Calculated properties

## monoclinic MgZnHgO<sub>3</sub> (P2/m, #10)
LDA results
remark: doubtful: it includes the strain energy of another functional's geometry
ΔE<sub>mix</sub> vs. R-3m Zn<sub>2</sub>HgO<sub>3</sub> and R-3m Mg<sub>2</sub>HgO<sub>3</sub>: -3.811 meV/atom